freestanding (101)-oriented monoclinic Hf0.5Zr0.5O2 (P21/c) thin film with a thickness of 8 cation layers, alternating planes of hafnium and zirconium, uptake of 3 H2O per 41 Å² cell on each face
functional: r²SCAN+rVV10
remark: the same calculation in HSE06 missed its lab check; sensitive to the arrangement of H; the k-mesh can miss a band edge
IE from the bulk valence band edge (two-face mean): 6.11 eV

substrate-free HfO2 film 3 cation layers thick, cut parallel to the (011) plane of the non-polar Pbcn crystal, hkl relative to a 4.9 Å × 5.7 Å × 5.2 Å cell, unpassivated
functional: one-shot HSE06 on r²SCAN+rVV10 orbitals and geometries
remark: this method missed its lab check; it may have no barrier to the lower form; only metastable; the k-mesh can miss a band edge
ionisation energy from the bulk band edge (face with the higher vacuum level): 7.89 eV
bulk-referenced ionization potential on the side with the lower vacuum level: 7.75 eV

freestanding (001)-oriented monoclinic Hf0.5Zr0.5O2 (P21/c) thin film with a thickness of 6 cation layers, Hf and Zr in alternate planes, 2×1 cell, bare, doped with 1 La for Hf and 1 F for O per 53 Å² cell, dopants in the middle layers
functional: r²SCAN+rVV10
remark: not checked against measurements; the k-mesh can miss a band edge
ionisation potential at the surface with the higher vacuum level before doping: 7.79 eV
ionisation energy at the face with the lower vacuum level before doping: 7.35 eV
electron affinity at the face with the higher vacuum level before doping: 3.80 eV
electron affinity of the surface that had the lower vacuum level before doping: 3.36 eV
calculated electronic band gap (counting any surface states): 3.99 eV

a free-standing (001) film of 6 cation layers cut from monoclinic (P21/c) Hf0.5Zr0.5O2, Hf and Zr in alternate planes, 2×1 cell, bare, doped with 1 Be for Hf and 1 O vacancy per 53 Å² cell, dopants in the middle layers
functional: r²SCAN+rVV10
remark: not checked against measurements; the k-mesh can miss a band edge
ionisation potential at the surface with the higher vacuum level before doping: 8.14 eV
ionisation energy at the face with the lower vacuum level before doping: 7.34 eV
electron affinity at the face with the higher vacuum level before doping: 4.13 eV
electron affinity of the surface that had the lower vacuum level before doping: 3.33 eV
calculated electronic band gap (counting any surface states): 4.01 eV

vacuum-separated Hf0.5Zr0.5O2 (100) slab containing 6 cation planes and constructed from the non-centrosymmetric orthorhombic structure (space group Pca2_1), P ∥ c, alternating Hf/Zr planes, 1×2 supercell, unpassivated, 1 Mg_Hf + 1 V_O per 51 Å² cell, dopants in the topmost cation layer of the face with the lower pre-doping vacuum level
functional: one-shot HSE06 on r²SCAN+rVV10 orbitals and geometries
remark: not checked against measurements; the k-mesh can miss a band edge
ionisation potential at the surface with the higher vacuum level before doping: 8.36 eV
ionisation energy at the face with the lower vacuum level before doping: 8.08 eV
electron affinity at the face with the higher vacuum level before doping: 3.15 eV
electron affinity of the surface that had the lower vacuum level before doping: 2.87 eV
calculated electronic band gap (counting any surface states): 5.21 eV

a free-standing (001) film of 6 cation layers cut from polar orthorhombic (Pca21) ZrO2, polar axis c, 1×2 cell, with 2 × (OH⁻ added on the positive face and H⁺ added on the negative face), doped with 1 Ca for Zr and 1 O vacancy per 53 Å² cell, dopants in the middle layers
functional: one-shot HSE06 on r²SCAN+rVV10 orbitals and geometries
remark: not checked against measurements; sensitive to the arrangement of H; the k-mesh can miss a band edge
surface ionization energy at the positive end of the polarization: 7.33 eV
VBM depth below the vacuum level of the negative polar face: 7.69 eV
χ (P⁺ surface): 2.16 eV
EA of the negatively polarized surface: 2.53 eV
calculated electronic band gap (counting any surface states): 5.17 eV

isolated slab of 6 cation layers cleaved from bulk rutile GeO2 (P42/mnm) along the (110) plane, dopants in the second cation layer: 2 Y for Ge and 1 O vacancy in a bare 2×1 cell of 36 Å²
functional: one-shot HSE06 on r²SCAN+rVV10 orbitals and geometries
remark: not checked against measurements; the k-mesh can miss a band edge
IE (dopant-side face): 8.58 eV
IP (far surface): 9.04 eV
electron affinity (EA) at the face closest to the dopants: 5.43 eV
electron affinity (EA) at the face farther from the dopants: 5.89 eV
calculated electronic band gap (counting any surface states): 3.15 eV

free-standing ZrO2 slab (parent phase: tetragonal P42/nmc, orientation: (101), cation layers: 6), indexed with a = 3.6 Å, b = 3.6 Å, c = 5.2 Å, no adsorbates, Zn-doped in the second cation layer, 1 Zn on Zr sites and 1 O vacancy per 45 Å² cell
functional: r²SCAN+rVV10
remark: not checked against measurements; the k-mesh can miss a band edge
IE (dopant-side face): 6.29 eV
IP (far surface): 7.15 eV
electron affinity (EA) at the face closest to the dopants: 2.02 eV
electron affinity (EA) at the face farther from the dopants: 2.88 eV
calculated electronic band gap (counting any surface states): 4.27 eV

a free-standing (111) film of 5 cation layers cut from cubic (fluorite, Fm-3m) CeO2, with 3 × (O replaced by NH) on each face per 51 Å² cell
functional: r²SCAN+rVV10
remark: the same calculation in HSE06 missed its lab check; sensitive to the arrangement of H; the k-mesh can miss a band edge
IE from the bulk valence band edge (two-face mean): 5.78 eV

free-standing Hf0.5Zr0.5O2 slab (parent phase: tetragonal P42/nmc, orientation: (101), cation layers: 6), Miller indices for a 3.6 × 3.6 × 5.2 Å cell, alternating Hf and Zr planes, unpassivated, 2 Ga_Hf + 1 V_O per 45 Å² cell, dopants in the subsurface cation layer
functional: r²SCAN+rVV10
remark: not checked against measurements; the doped film is only metastable; the k-mesh can miss a band edge
IE (dopant-side face): 6.33 eV
IP (far surface): 7.14 eV
electron affinity (EA) at the face closest to the dopants: 2.68 eV
electron affinity (EA) at the face farther from the dopants: 3.50 eV
calculated electronic band gap (counting any surface states): 3.64 eV

freestanding (001)-oriented monoclinic ZrO2 (P21/c) thin film with a thickness of 6 cation layers, dopants in the second cation layer: 2 Gd for Zr and 1 O vacancy in a bare 2×1 cell of 54 Å²
functional: one-shot HSE06 on r²SCAN+rVV10 orbitals and geometries
remark: not checked against measurements; includes a lasting rearrangement of the host; the k-mesh can miss a band edge; 4f levels left out
IE (dopant-side face): 8.31 eV
IP (far surface): 8.87 eV
electron affinity (EA) at the face closest to the dopants: 2.92 eV
electron affinity (EA) at the face farther from the dopants: 3.47 eV
calculated electronic band gap (counting any surface states): 5.39 eV

a free-standing (111) film of 6 cation layers cut from cubic (fluorite, Fm-3m) CeO2, 1×2 cell, bare, doped with 2 La for Ce and 1 O vacancy per 102 Å² cell, dopants in the middle layers
functional: r²SCAN+rVV10
remark: not checked against measurements; the k-mesh can miss a band edge
ionization energy (IE) on the side with the higher vacuum energy: 6.62 eV
ionization energy of the surface with the lower vacuum level: 6.50 eV
electron affinity (E_vac − E_C), higher-E_vac face: 4.58 eV
electron affinity of the surface with the lower vacuum level: 4.46 eV
calculated electronic band gap (counting any surface states): 2.04 eV